Simulation summary

* Tl₃BiTe₃ in R3c: r2SCAN+rVV10 net magnetic moment μ 0.00 Bohr magnetons per atom